Simulation summary

Within WC, InAgO (Cmme) (remark: doubtful: it includes the strain energy of another functional's geometry) is found to have an E_f of -0.32 eV/atom.

Within LAK, Ru2Cu3 (R-3m) is found to have a density of states within about 0.2 eV of the Fermi energy of 0.735 states/eV per atom.

Within DFT (r2SCAN), Ru4Co3 (R-3m) is found to have a magnetic moment of 1.01 μB/atom.

Nb2Si (P-3m1) was studied in DFT (PBEsol), where its volume equals 17.2 Å³/atom.